Compound & System & Functional & Remark & Result \\
\hline
formation of trigonal bipyramidal [WO₂(OH)₂(H₂O)] (singlet) from distorted octahedral [WO₂(OH)₂(H₂O)₂] (singlet) in water & stoichiometry completed with H₂O(l) & PBE0-D3(BJ)/SMD//B3LYP-D4 with no outer waters & not checked against measurements & standard Gibbs energy change at 25 °C -3.0 kJ/mol \\
HCl-modified H:Si₀.₅Ge₀.₅(100)-(2×1) (0.8 added HCl/nm², originally one H per dimer atom) & recoil ejection of SiH2 from the surface, COM kick to SiH₂ along the outward normal, E_recoil = 6.202 eV, 2 Si-Si bonds to slab, group's Si at depth 1.84 Å from topmost atom, A_cell = 1.22 nm², T = 0 K, one run & r2SCAN molecular dynamics & - & greatest force pulling the SiH2 back 3.61 eV/Å; rise of the SiH2 at the greatest force 1.06 Å; angle of its flight from the normal (as the SiH2 comes clear) 14 degrees; kinetic energy of its lateral motion (as the SiH2 comes clear) 0.01 eV; kinetic energy of its rotation and vibration (as the SiH2 comes clear) 0.06 eV; kinetic energy of the slab (as the SiH2 comes clear) 0.66 eV \\